Simulation summary

Calculations on AlSeF (space group C2/m) with SevenNet-l3i5+D3(BJ) (machine-learned potential) yield an energy of formation of -1.90 eV/atom.

Calculations on Hg2AtBr3 (space group Cm) with PET-MAD-S 1.6+D3(BJ) (machine-learned potential) yield an energy of formation of -0.65 eV/atom.

Calculations on ordered TiNiCuIn0.5Al0.5 (space group P-4m2) with rVV10 yield an energy of formation of -0.35 eV/atom.

With MACE-MPA-0 (machine-learned potential), we obtain for YCuSSe (space group Cmm2) an energy of formation of -1.26 eV/atom.

With r²SCAN+SOC, we obtain for BaCu2InS4 (space group I222) (remark: doubtful: it includes the strain energy of another functional's geometry) an energy of formation of -0.96 eV/atom.

Calculations on Zr3S4Se2 (space group P3m1) with LDA (remark: doubtful: it includes the strain energy of another functional's geometry) yield an energy of formation of -1.57 eV/atom.

Calculations on NaAgGa2O4 (space group R-3m) (1 + 1 superlattice) with AM05 yield an energy of formation of -1.41 eV/atom.

With LDA, we obtain for Os2O5 (space group C2/m) (remark: doubtful: it includes the strain energy of another functional's geometry) an energy of formation of -1.17 eV/atom.